- Sc2ZnO [R-3m], using the MgSc2O cell parameters: BEEF-vdW calculated band gap 0.0 eV
- InHF2 [P63/mmc]: DFT-r2SCAN mean electron effective mass 0.55 electron masses
- KrF3 [P21/c], 1.5 GPa: r2SCAN+D3(BJ) (remark: without LO-TO splitting) highest zone-center phonon frequency 586 cm⁻¹
- Y8ON [C2], ε_biax = +3% in the (010) plane: revTPSS density of states within about 0.2 eV of the Fermi level 1.445 states/eV per atom
- Nb7Ta2 [C2/m]: DFT (LDA) density of states within about 0.2 eV of the Fermi level 1.470 states/eV per atom
- V2SnS2Se4 [C2/m]: rVV10 density of states within about 0.2 eV of the Fermi level 0.493 states/eV per atom
- TiSnS4 [P-4m2]: GW (G₀W₀@PBEsol) calculated smallest direct gap 1.448 eV
- FeLiF6 [R-3]: DFT-PBEsol elastic constant C44 4.73 GPa, largest spin moment on one atom 2.324 μB, longitudinal speed of sound in a polycrystal 2.411 km/s, transverse speed of sound in a polycrystal 1.345 km/s, elastic Debye temperature 187.5 K
- Al2ZnGeN4 [Pm], using the ZnAl2SnN4 cell parameters: DFT-PBEsol calculated smallest direct gap 1.059 eV
- Hf4TiSe8Te2 [P3m1]: DFT-HSE06 density of states within about 0.4 eV of the Fermi level 0.160 states/eV per atom
- Cu3Pd5 [P4/mmm], using the Au5Cu3 cell parameters: GAM (remark: doubtful: it relaxed to a cell whose proportions differ from the given one's by over 8%) density of states within about 0.2 eV of the Fermi level 1.394 states/eV per atom
- AgLi2F3 [P-3m1]: DFT-HSE06 mean electron effective mass 1.13 electron masses
- In2HgSc [P4/mmm]: MACE-MPA-0 (machine-learned potential) lowest optical phonon at the zone centre (negative if imaginary) 53.88 cm⁻¹
- HgZnS2 [P63mc]: Stillinger-Weber (force field) volume 22 Å³ per atom
- BiBa3As4 [Immm], uniaxial strain ∥ [001]: +2.25%: DFT-r2SCAN lattice constant a 4.857 Å, lattice constant b 6.422 Å, lattice constant c 17.54 Å, density 5.588 g/cm³, mean distance to the nearest neighbour 2.869 Å, shortest distance from As to its first shell of neighbours 2.445 Å
- Ni2CoTi [P4/mmm]: DFT-r2SCAN bulk modulus 205 GPa
- Al5InAs4P2 [P3m1]: DFT-r2SCAN density 3.693 g/cm³, mean distance to the nearest neighbour 2.432 Å, lattice constant a 4.006 Å, lattice constant c 19.78 Å, mean distance from the P site to its 4 nearest neighbours 2.442 Å
- Ga5AlN4As2 [Cm]: DFT-r2SCAN mean distance from the N site to its 4 nearest neighbours 2.008 Å
- Fe3GeO4 [I-42m]: SevenNet-0 (machine-learned potential) (remark: not the ground state) volume 13 Å³ per atom
- H2V2O5 [C2/m], ε_biax = +2.4% in the (001) plane: PET-OMat-S (machine-learned potential) energy relative to the unstrained cell 9.303 meV/atom, mean in-plane stress, positive in tension 6.209 GPa
- PtPd2Ge4 [R-3m]: DFT-PBEsol density of states within about 0.2 eV of the Fermi level 0.351 states/eV per atom
- NbAlN [P4/nmm]: DFT-r2SCAN (remark: doubtful: the cell is unstable against strain in DFT) elastic constant C44 134.1 GPa, Poisson's ratio (Hill average) 0.265, longitudinal speed of sound in a polycrystal 7.423 km/s, transverse speed of sound in a polycrystal 4.199 km/s, elastic Debye temperature 603.5 K
- Bi4S3Te3 [Cm]: r2SCAN+D3(BJ) lattice constant a 7.265 Å, lattice constant b 4.194 Å, lattice constant c 19.98 Å, density 7.226 g/cm³, mean distance to the nearest neighbour 2.955 Å, β of the conventional cell 96.96 °
- Cu4La2P3 [I-4m2]: MACE-MPA-0 (machine-learned potential) lowest optical phonon at the zone centre (negative if imaginary) 50.93 cm⁻¹